DFT results

Crystal, Symmetry, Case, Theory, Remark, Result
Ti3VSi2Ge2, "Pmmm, orthorhombic", external pressure of 4 GPa, r2SCAN, -, density of states within about 0.2 eV of the Fermi level 0.570 states/eV per atom
TiTaNbMo3, Cmm2, +1.5% shear strain between [001] and [010], PBE, -, density of states within about 0.2 eV of the Fermi level 0.964 states/eV per atom
FeSbS2Te2, "P-6m2, hexagonal", -, PBE, -, density of states within about 0.2 eV of the Fermi level 0.637 states/eV per atom; spin polarisation near the Fermi level -11.90 %; largest spin moment on one atom 1.401 μB
MnCoNi2, "Pmmm, orthorhombic", -, PW91, not the ground state, density of states within about 0.2 eV of the Fermi level 1.150 states/eV per atom; mean Fermi velocity 2.251 10⁵ m/s; spin polarisation near the Fermi level 5.78 %; largest spin moment on one atom 2.667 μB
hcp Ru, P63/mmc, -1.5% biaxial strain in the (10-10) plane, PBEsol, -, "density of states within about 0.2 eV of the Fermi level 0.761 states/eV per atom; mean Fermi velocity 6.765 10⁵ m/s; energy relative to the unstrained cell 15.05 meV/atom; mean in-plane stress, positive in tension -12.06 GPa"
PbSnSbH, "Amm2, orthorhombic", -, LDA, -, density of states within about 0.2 eV of the Fermi level 0.401 states/eV per atom; mean Fermi velocity 10.16 10⁵ m/s
Nb3Sb, "Pm-3n, cubic", "(001) in-plane biaxial strain of -3.6%, no out-of-plane cell relaxation", LDA, doubtful, density of states within about 0.2 eV of the Fermi level 0.445 states/eV per atom
FeCoNi2, "Pmm2, orthorhombic", -, PBE, -, density of states within about 0.2 eV of the Fermi level 1.024 states/eV per atom; mean Fermi velocity 2.639 10⁵ m/s; spin polarisation near the Fermi level -70.29 %; largest spin moment on one atom 2.779 μB
Ba2BiTaO6, "P4/mmm, tetragonal", external pressure of 7.5 GPa, PBEsol, doubtful, density of states within about 0.2 eV of the Fermi level 0.109 states/eV per atom
YTaAg3Ga3, P-4m2, -, PBE, doubtful, density of states within about 0.2 eV of the Fermi level 0.487 states/eV per atom
NbTaP2, "P-6m2, hexagonal", "ε_[1-100] = -3%, uniaxial", LDA, -, density of states within about 0.2 eV of the Fermi level 0.173 states/eV per atom; mean Fermi velocity 3.416 10⁵ m/s
NiPd, "P4/nmm, tetragonal", -, r2SCAN, -, density of states within about 0.2 eV of the Fermi level 0.868 states/eV per atom; mean Fermi velocity 3.738 10⁵ m/s; spin polarisation near the Fermi level -60.39 %; largest spin moment on one atom 0.847 μB
NbVN2, "P3m1, trigonal", "biaxial ε_∥ = -1%, (0001) plane", PBE, -, "density of states within about 0.2 eV of the Fermi level 0.370 states/eV per atom; energy relative to the unstrained cell 4.217 meV/atom; mean in-plane stress, positive in tension -6.753 GPa"
NiAl3, I4/mmm, -, PBEsol, -, density of states within about 0.2 eV of the Fermi level 0.502 states/eV per atom; mean Fermi velocity 6.888 10⁵ m/s
Hf2ZrC3, "P-3m1, trigonal", -, PBE, -, density of states within about 0.2 eV of the Fermi level 0.142 states/eV per atom
ZnPb, "Pmma, orthorhombic", -, PBEsol, -, density of states within about 0.2 eV of the Fermi level 0.422 states/eV per atom; mean Fermi velocity 10.60 10⁵ m/s
PtPdSi2, "Pmn21, orthorhombic", "ε_[100] = -1.2%, uniaxial", PBE, -, "density of states within about 0.2 eV of the Fermi level 0.249 states/eV per atom; energy relative to the unstrained cell 0.880 meV/atom; uniaxial stress, positive in tension -1.457 GPa"
CaCuOS, "Pmmm, orthorhombic", external pressure of 4.5 GPa, PBE, doubtful, density of states within about 0.2 eV of the Fermi level 0.242 states/eV per atom
B2 ScRu, Pm-3m, -, r2SCAN+SOC, -, density of states within about 0.2 eV of the Fermi level 0.847 states/eV per atom; mean Fermi velocity 5.503 10⁵ m/s
bcc Au, -, -, LDA, -, density of states within about 0.2 eV of the Fermi level 0.268 states/eV per atom; mean Fermi velocity 14.62 10⁵ m/s; energy relative to the fcc structure 13.82 meV/atom
TaRu3, "Pm-3m, cubic", -, SCAN, -, density of states within about 0.2 eV of the Fermi level 1.091 states/eV per atom; mean Fermi velocity 4.854 10⁵ m/s
MnP-type CrP, "Pnma, orthorhombic", "(100) in-plane biaxial strain of -4.5%, no out-of-plane cell relaxation", RPBE, -, "density of states within about 0.2 eV of the Fermi level 0.705 states/eV per atom; energy relative to the unstrained cell 76.78 meV/atom; mean in-plane stress, positive in tension -24.82 GPa"
InBNSb, "R3m, rhombohedral", -, PBE+D4, -, density of states within about 0.2 eV of the Fermi level 0.126 states/eV per atom
ZrSi3C2Ge2, P3m1, at 15 GPa, LDA, -, density of states within about 0.2 eV of the Fermi level 0.307 states/eV per atom